HSE06 gives Rb2CaH4 in I4/mmm an electron band mass of 0.74 m0.
MN15-L predicts that β-acetonitrile (methyl cyanide) (at p = 1 GPa) has an electron band mass of 1.04 m0.
r²SCAN predicts that Cd3Mg3TeS3Se2 in Cm has an electron band mass of 0.20 m0.
LDA predicts that PbSnMgSe3 in Imm2 has an electron band mass of 0.19 m0.
MS0 predicts that Mg2GeO4 in I4/mmm has an electron band mass of 0.30 m0.
r2SCAN+D3(BJ) gives C4H10 in P21/c (-3.6% biaxial strain in the (001) plane) (remark: doubtful: two programs disagree under rVV10) an electron band mass of 1.96 m0.
r²SCAN predicts that BaAg2SiTe3Se in Cmm2 has an electron band mass of 0.23 m0.
mBEEF gives Al2PAs in R3m (remark: doubtful) an electron band mass of 0.33 m0.
HSE06 gives potassium niobium oxide (KNbO3) in Pm-3m (at p = 16 GPa) an electron band mass of 0.39 m0.
vdW-DF-C09 gives C6Cl4O2 in P21/c (at 1.5 GPa) an electron band mass of 2.10 m0.
HSE06 gives K2MgGeS4 in I-42m an electron band mass of 0.68 m0.
HSE06 gives Li2Al2SiS6 in Cc (on the lattice of Li2Ga2SiS6) an electron band mass of 0.42 m0.
r²SCAN gives IrInF6 in R-3m an electron band mass of 0.96 m0.
r2SCAN+D3(BJ) gives C10H9IN2O in P-1 an electron band mass of 2.59 m0.
PBEsol predicts that Ag2MgGeS2Se2 in Fmm2 has an electron band mass of 0.09 m0.
r²SCAN gives Zr3Pt2NiGe3 in P3m1 an electron band mass of 1.14 m0.
r²SCAN predicts that SrZrSbPO8 in Cm (fixed SrZrSbAsO8 cell) has an electron band mass of 0.87 m0.
HSE06 gives Ag4AlGa3Se8 in C2 (fixed Ag4AlGa3S8 cell) (remark: doubtful: the cells may differ in a second way, such as a distortion that only some of them made, so their differences needn't come from the stated change) an electron band mass of 0.15 m0.
TASK predicts that NaAs3O4I2 in Amm2 has an electron band mass of 0.37 m0.
optPBE-vdW gives C6H16O4P2 in P-1 (at p = 2 GPa) an electron band mass of 1.03 m0.
PBEsol gives CsMg3ZnPAs2 in Pmm2 an electron band mass of 0.28 m0.
r²SCAN predicts that Ga2B2P3Sb in R3m ((0001) plane strained biaxially by +1.5%) has an electron band mass of 0.21 m0.
r²SCAN predicts that Mg2VO3 in Immm (+1% uniaxial deformation along [010]) has an electron band mass of 0.38 m0.
HSE06+D3(BJ) gives C16H24B2P2 in P-1 (at p = 1 GPa) an electron band mass of 2.11 m0.